Computed values

Crystal & Case & Theory & Remark & Result \\
\hline
CH$_{3}$N(CH$_{2}$)CH$_{2}$CH$_{2}$N(CH$_{3}$)CH$_{3}$* → CH$_{3}$N(CH$_{3}$)CH$_{2}$CH$_{2}$NCH$_{3}$* + CH$_{2}$* on Al-terminated NiAl(100) & - & optB88-vdW//rev-vdW-DF2 & the same calculation in rev-vdW-DF2 missed its lab check; the program warned about an electronic state & E$_{TS}$ − E$_{IS}$, with the adsorbed reactant as initial state 0.91 eV \\
reaction CO* → C* + O* on Al/Cu-terminated η2-CuAl(001) (axes b < c < a) & - & RPBE//rev-vdW-DF2 & the surface itself rearranges & E$_{TS}$ − E$_{IS}$, with the adsorbed reactant as initial state 1.28 eV; transition-state level on the energy profile, with the gas-phase reactant as zero 0.82 eV \\
reaction N2H4* → 2 NH2* on Ir(211) precovered with 1.6 hfac per nm² & 1.82 nm² cell, hfac: hexafluoroacetylacetonate & optB88-vdW//rev-vdW-DF2 & the same calculation in rev-vdW-DF2 missed its lab check on clean surfaces' barriers & E$_{TS}$ − E$_{IS}$, with the adsorbed reactant as initial state 0.24 eV; transition-state energy relative to the separately adsorbed products 2.19 eV \\
reaction Pt(CH3C(O)CHC(CH2)O)(acac)* → Pt(acac)* + CH3C(O)CHC(CH2)O* on Si-terminated PtSi(011) (axes b < a < c) & acac: acetylacetonate & r2SCAN+rVV10//rev-vdW-DF2 & the same calculation in rev-vdW-DF2 missed its lab check & E$_{TS}$ − E$_{IS}$, with the adsorbed reactant as initial state 0.45 eV \\